Simulation summary

* 2H delafossite copper aluminum dioxide: r²SCAN lowest optical phonon at the zone centre (negative if imaginary) 77.18 cm⁻¹
* CaPdSiN (space group P4/nmm): r²SCAN (remark: doubtful: the k-mesh, or the interpolation on it, may be too coarse) density of states within about 0.2 eV of the Fermi level 0.151 states/eV per atom